Computed values

Q: What does PBE give for a neutral vacancy on the O sublattice (next to 1 Al) in AlBi₂ScO₆ [R3] (30-atom cell)?
A: The largest shift of a host atom is 0.394 Å.

Q: What does PBEsol give for ordered Zr$_{0.75}$Ti$_{0.25}$O$_{2}$ [No. 121]?
A: The mean electronic relative permittivity is 5.796, the long-wavelength refractive index (mean over directions) is 2.408 and the birefringence (extraordinary less ordinary index) is -0.146.